Computed values

Formula & Case & Theory & Remark & Result \\
\hline
N on O's site near the interface of amorphous HfO2 on amorphous InGa3Zn2O8 & 0.6 Å into the amorphous InGa3Zn2O8 from interface 1, at a site bonded to 1 Ga + 1 Hf + 1 Zn & DFT-HSE06 & one site in one model; a metastable level; the glass itself may hold the carrier; includes a wider rearrangement of the stack; not converged with the cell's size; this method missed its lab check; includes rebonding & mass-weighted distortion ΔQ (+4/+3) 11.5 amu^½ Å \\
shorted FeCAP made of (001)-oriented Pca21 Hf0.5Zr0.5O2 and (111)-oriented, nitrogen-terminated HfN electrodes & thickness: 8 cation planes, alloy: ordered, electrodes: HfN (B1) strained to the film, model: abrupt single-domain, P reference: cubic fluorite & TASK on r2SCAN+rVV10 geometries & the same calculation in r2SCAN+rVV10 missed its lab check; the electrode is strained by up to 5.3%; an electrode reconstructed; sensitive to spin; includes any change in the interface's bonding & change in electron Schottky barrier height on polarization reversal (P away from minus toward the electrode) 0.92 eV \\